{"compound": "orthorhombic Ni5Si(010) surface", "space_group": "Pmmn, No. 59", "system": "10.9 Å film", "method": "r²SCAN", "WF [eV]": 4.38}
{"compound": "CrNi5", "space_group": "P-62m", "system": "(10-10) surface, 3.7 Å film", "method": "HISS", "remark": "doubtful", "WF [eV]": 4.25}
{"compound": "orthorhombic NiAu2CuSn2(100) surface", "space_group": "Immm, No. 71", "system": "7.9 Å film", "method": "r²SCAN", "WF [eV]": 4.63}
{"compound": "ZnBi2F12", "system": "neutral F vacancy (site 1 of 6) in a sheet, 30-atom cell", "method": "HSE", "remark": "doubtful: a missing or small moment may come from starting with too little spin, or none", "WF [eV]": 8.42}
{"compound": "Hf2VS4Te2", "system": "neutral S vacancy (next to 1 Hf and 2 V) in a sheet, 27-atom cell", "method": "vdW-DF2", "WF [eV]": 5.24}
{"compound": "rhombohedral In3Se(10-10) surface", "space_group": "R-3m, No. 166", "system": "5.7 Å film", "method": "HISS", "remark": "doubtful", "WF [eV]": 3.96}
{"compound": "monoclinic RuPtO4(010) surface", "space_group": "P2_1/c, No. 14", "system": "9.0 Å film", "method": "TM", "WF [eV]": 6.18}
{"compound": "orthorhombic Ta3WMo8(001) surface", "space_group": "Immm, No. 71", "system": "14.3 Å film", "method": "SCAN+rVV10", "WF [eV]": 4.18}
{"compound": "Hf5NbFe4", "space_group": "P4/mmm", "system": "(110) surface, 8.8 Å film", "method": "GGA-PBEsol", "WF [eV]": 4.29}
{"compound": "tetragonal ZrNb4Mn5(101) surface", "space_group": "P4/mmm, No. 123", "system": "11.9 Å film", "method": "HSE", "WF [eV]": 3.76}
{"compound": "tetragonal LaCoNiAs2(100) surface", "space_group": "I-4m2, No. 119", "system": "6.1 Å film", "method": "HISS", "remark": "doubtful", "WF [eV]": 3.81}
{"compound": "orthorhombic Rh5CuAl6(001) surface", "space_group": "Immm, No. 71", "system": "6.4 Å film", "method": "HSE", "WF [eV]": 4.81}
{"compound": "monoclinic Sc4Te4Se(110) surface", "space_group": "C2/m, No. 12", "system": "11.3 Å film", "method": "GGA-PBEsol", "WF [eV]": 3.78}
{"compound": "orthorhombic MnIr5(010) surface", "space_group": "Cmmm, No. 65", "system": "22.7 Å film", "method": "HSE", "remark": "doubtful", "WF [eV]": 5.35}
{"compound": "hexagonal SrPtAs(11-20) surface", "space_group": "P-6m2, No. 187", "system": "10.6 Å film", "method": "HSE", "WF [eV]": 3.84}
{"compound": "monoclinic TaWS2Se2", "space_group": "Cm, No. 8", "system": "freestanding sheet, 1 layer", "method": "HSE06+D3(BJ)", "remark": "doubtful", "WF [eV]": 5.92}
{"compound": "BaSnCuSe3", "system": "thin (001)-oriented layer, about 9 Å thick (on the ordered crystal's own axes), with Te for the outermost Se", "method": "LDA", "WF [eV]": 5.11}
{"compound": "orthorhombic CaZn2GaAl(100) surface", "space_group": "Imm2, No. 44", "system": "6.1 Å film", "method": "vdW-DF-cx", "WF [eV]": 3.32}
{"compound": "Np2Pt2In", "space_group": "P4/mbm", "system": "(100) surface, 3.8 Å film", "method": "r2SCAN+SOC", "WF [eV]": 3.42}
{"compound": "tetragonal TiNbSe", "space_group": "P4/nmm, No. 129", "system": "freestanding sheet, 1 layer", "method": "rVV10", "WF [eV]": 4.50}
{"compound": "Ti3Mo2Pt", "space_group": "P4/mmm", "system": "(110) surface, 8.9 Å film", "method": "HSE", "WF [eV]": 4.36}
{"compound": "HfPt2", "system": "thin (101)-oriented layer, about 13 Å thick ({301} on the underlying tetragonal axes)", "method": "optB88-vdW", "WF [eV]": 5.13}
{"compound": "TaVSi", "space_group": "P4/nmm", "system": "(100) surface, 8.8 Å film", "method": "r2SCAN+SOC", "WF [eV]": 4.38}
{"compound": "tetragonal LuCuCoP2(100) surface", "space_group": "I-4m2, No. 119", "system": "7.5 Å film", "method": "LDA", "WF [eV]": 4.20}
{"compound": "Ta5Nb4Pt", "system": "(110) film, about 9 Å thick ({110} on the underlying cubic axes), with V for the outermost Nb", "method": "BEEF-vdW", "WF [eV]": 4.71}
{"compound": "hexagonal Mg3Y3Rh2Zn(10-10) surface", "space_group": "P-62m, No. 189", "system": "6.4 Å film", "method": "r2SCAN+D3(BJ)", "WF [eV]": 3.15}
{"compound": "tetragonal HfNbTi3C5(110) surface", "space_group": "I4mm, No. 107", "system": "4.4 Å film", "method": "r2SCAN+D3(BJ)-ATM+SOC", "WF [eV]": 3.48}
{"compound": "Fe2Ge", "system": "thin (110)-oriented layer, about 11 Å thick", "method": "HISS", "remark": "doubtful", "WF [eV]": 4.32}
{"compound": "hexagonal HfMn2(10-10) surface", "space_group": "P6_3/mmc, No. 194", "system": "8.4 Å film", "method": "r²SCAN", "remark": "doubtful", "WF [eV]": 3.85}
{"compound": "Cr2GaN", "space_group": "R3m", "system": "(11-20) surface, 8.5 Å film", "method": "GAM", "remark": "doubtful: the cells may be in different spin or electronic states, so their differences needn't come from the stated change", "WF [eV]": 4.02}
{"compound": "PdNi", "system": "thin (11-20)-oriented layer, about 8 Å thick, with Fe for the outermost Pd", "method": "r²SCAN", "WF [eV]": 3.92}
{"compound": "Ta2ReS5Se", "space_group": "Cm", "system": "sheet, 1 layer", "method": "HSE06+D3(BJ)", "remark": "doubtful", "WF [eV]": 6.21}